Calculated properties

crystal & method & refractive index at long wavelengths & electronic permittivity & refractive index at 589 nm & birefringence at long wavelengths & birefringence at 589 nm & Abbe number \\
\hline
CaFe2O4-type CaCo2O4 & r2SCAN+U shifted to the HSE06 gap & 2.34 & 5.47 & 2.44 & 0.058 & 0.055 & 18 \\